Si (Fd-3m), interstitial As at the Lomer edge dislocation, Burgers vector 1/2⟨110⟩, line along ⟨110⟩, glide plane (001), core structure: 5/7 ring, one defect per 15.4 Å of line | HSE06 on r2SCAN geometries (remark: not checked against measurements; the crystal between the cell's cores is strongly sheared) | most stable charge state at the dislocation core with the Fermi level at mid-gap: -1 e | most stable charge state in the bulk with the Fermi level at mid-gap: 0.00 e | (0/-1) transition level above the bulk valence band maximum for the defect at the dislocation core: 0.48 eV | +3/0 charge-state transition energy in the bulk crystal, away from the dislocation, referenced to the bulk valence band edge: 0.36 eV | 0/-1 charge-state transition energy in the bulk crystal, away from the dislocation, referenced to the bulk valence band edge: 0.81 eV